First-principles data

With harmonic transition-state theory on r2SCAN+rVV10//rev-vdW-DF2, we obtain for the reaction NH3* + Cl* → NH2* + HCl* on Al/Cu-terminated θ-CuAl2(101) (remark: the same calculation in rev-vdW-DF2 missed its lab check on barriers) a log10 of the forward rate constant in s⁻¹ (200 °C, per site at unit coverages) of -2.4, a log10 of the forward rate constant in s⁻¹ (300 °C, per site at unit coverages) of 0.3, a log10 of the forward rate constant in s⁻¹ (400 °C, per site at unit coverages) of 2.2 and a log10 of the backward rate constant in s⁻¹ (300 °C, per site at unit coverages) of 10.5.
With harmonic transition-state theory on optB88-vdW//rev-vdW-DF2, we obtain for the reaction CH2C(O)O* → CHC(O)O* + H* on Rh(100) (remark: the same calculation in rev-vdW-DF2 missed its lab check on barriers) a log10 of the forward rate constant in s⁻¹ (200 °C) of 6.2, a log10 of the forward rate constant in s⁻¹ (300 °C) of 7.5, a log10 of the forward rate constant in s⁻¹ (400 °C) of 8.4 and a log10 of the backward rate constant in s⁻¹ (300 °C, per site at unit coverages) of 7.6.
Calculations on the reaction HCOOH* → HCO* + OH* on Mo(321) precovered with 7.2 Cl per nm² (1.11 nm² cell) with harmonic transition-state theory on RPBE//rev-vdW-DF2 (remark: the layer rearranges into a higher form than its reference, and a lower one may exist; the reactant is unbound in this method, so this means little) yield a log10 of the forward rate constant in s⁻¹ (200 °C) of 8.9, a log10 of the forward rate constant in s⁻¹ (300 °C) of 9.6 and a log10 of the forward rate constant in s⁻¹ (400 °C) of 10.1.
Calculations on the reaction Ni(Me-amd)* → Ni* + Me-amd* on Al-terminated NiAl(100) (Me-amd: N,N'-dimethylacetamidinate) with harmonic transition-state theory on r2SCAN+rVV10//rev-vdW-DF2 (remark: the same calculation in rev-vdW-DF2 missed its lab check on barriers; an earlier saddle may be higher) yield a log10 of the forward rate constant in s⁻¹ (200 °C) of 7.3, a log10 of the forward rate constant in s⁻¹ (300 °C) of 8.4, a log10 of the forward rate constant in s⁻¹ (400 °C) of 9.1 and a log10 of the backward rate constant in s⁻¹ (300 °C, per site at unit coverages) of 7.4.
With harmonic transition-state theory on rev-vdW-DF2, we obtain for the H-transfer step from adsorbed CHCCHCHCCH<sub>2</sub>C to the Ir(100) surface, CHCCHCHCCH<sub>2</sub>C* → CCH<sub>2</sub>CCHCHCC* + H* (remark: this method missed its lab check on barriers) a log10 of the forward rate constant in s⁻¹ (200 °C) of 4.0, a log10 of the forward rate constant in s⁻¹ (300 °C) of 5.6, a log10 of the forward rate constant in s⁻¹ (400 °C) of 6.8 and a log10 of the backward rate constant in s⁻¹ (300 °C, per site at unit coverages) of 6.9.
With harmonic transition-state theory on RPBE//rev-vdW-DF2, we obtain for dissociation of adsorbed SiH<sub>3</sub>CH<sub>3</sub> into adsorbed CH<sub>3</sub> and SiH<sub>3</sub> on the Si-terminated (112) surface of tetragonal MoSi<sub>2</sub> carrying 12.1 O atoms per nm² (1.24 nm² cell) (remark: the surface itself rearranges; the layer has a lower arrangement that the search missed; may include a further rebuilding of the surface; only an estimate, as no saddle converged) a log10 of the forward rate constant in s⁻¹ (200 °C) of -8.4, a log10 of the forward rate constant in s⁻¹ (300 °C) of -5.1 and a log10 of the forward rate constant in s⁻¹ (400 °C) of -2.8.
With harmonic transition-state theory on optB88-vdW//rev-vdW-DF2, we obtain for *CH<sub>3</sub>I → *CH<sub>3</sub> + *I on the Co/Si-terminated CoSi<sub>2</sub>(110) facet (remark: the same calculation in rev-vdW-DF2 missed its lab check on barriers) a log10 of the forward rate constant in s⁻¹ (200 °C) of 3.2, a log10 of the forward rate constant in s⁻¹ (300 °C) of 4.8, a log10 of the forward rate constant in s⁻¹ (400 °C) of 6.0, a log10 of the backward rate constant in s⁻¹ (300 °C, per site at unit coverages) of -4.6 and a log10 of the reaction probability per collision from the gas (300 °C) of -3.2.
Calculations on the reaction AlH2(iPr-amd)* → AlH2* + iPr-amd* on Al/Cu-terminated η2-CuAl(001) (axes b < c < a) (iPr-amd: N,N'-diisopropylacetamidinate) with harmonic transition-state theory on r2SCAN+rVV10//rev-vdW-DF2 (remark: the same calculation in rev-vdW-DF2 missed its lab check on barriers; the barrier may be too low, as DFT didn't follow the whole path) yield a log10 of the forward rate constant in s⁻¹ (200 °C) of 2.5, a log10 of the forward rate constant in s⁻¹ (300 °C) of 4.3, a log10 of the forward rate constant in s⁻¹ (400 °C) of 5.6, a log10 of the backward rate constant in s⁻¹ (300 °C, per site at unit coverages) of 5.1 and a log10 of the reaction probability per collision from the gas (300 °C) of 0.0.
With harmonic transition-state theory on RPBE//rev-vdW-DF2, we obtain for the reaction CF4* → CF3* + F* on Co(0001) a log10 of the forward rate constant in s⁻¹ (200 °C) of -4.4, a log10 of the forward rate constant in s⁻¹ (300 °C) of -1.3, a log10 of the forward rate constant in s⁻¹ (400 °C) of 0.9, a log10 of the backward rate constant in s⁻¹ (300 °C, per site at unit coverages) of -0.2 and a log10 of the reaction probability per collision from the gas (300 °C) of -16.7.
Calculations on the surface reaction RuOF<sub>4</sub>_ads → RuOF<sub>3</sub>_ads + F_ads on Ru(0001) with 7.9 × 10¹⁴ cm⁻² of preadsorbed NH (1.02 nm² cell) with harmonic transition-state theory on optB88-vdW//rev-vdW-DF2 (remark: the same calculation in rev-vdW-DF2 missed its lab check on clean surfaces' barriers; the layer rearranges into a higher form than its reference, and a lower one may exist; the barrier may be too high, as the path starts above the reactants' lowest state; may be too fast, as any rise to the separated fragments isn't counted) yield a log10 of the forward rate constant in s⁻¹ (200 °C) of 5.7, a log10 of the forward rate constant in s⁻¹ (300 °C) of 7.0 and a log10 of the forward rate constant in s⁻¹ (400 °C) of 8.0.
With harmonic transition-state theory on optB88-vdW//rev-vdW-DF2, we obtain for the reaction Si2H6* → SiH3SiH2* + H* on Si-terminated IrSi(011) (axes b < a < c) precovered with 5.1 F per nm² (1.57 nm² cell) (remark: the same calculation in rev-vdW-DF2 missed its lab check on clean surfaces' barriers; an adsorbed state may be short-lived; it may split as it lands) a log10 of the forward rate constant in s⁻¹ (200 °C) of 10.8, a log10 of the forward rate constant in s⁻¹ (300 °C) of 11.1 and a log10 of the forward rate constant in s⁻¹ (400 °C) of 11.3.
Calculations on MoBr<sub>4</sub>* dissociation into MoBr<sub>3</sub>* and Br* on Si-terminated Mo<sub>3</sub>Si(110) with 5.9 preadsorbed I atoms per nm² (1.35 nm² cell) with harmonic transition-state theory on RPBE//rev-vdW-DF2 (remark: an adsorbed state may be short-lived; may be too fast, as any rise to the separated fragments isn't counted; the reactant is unbound in this method, so this means little) yield a log10 of the forward rate constant in s⁻¹ (200 °C) of -2.9, a log10 of the forward rate constant in s⁻¹ (300 °C) of -0.5 and a log10 of the forward rate constant in s⁻¹ (400 °C) of 1.3.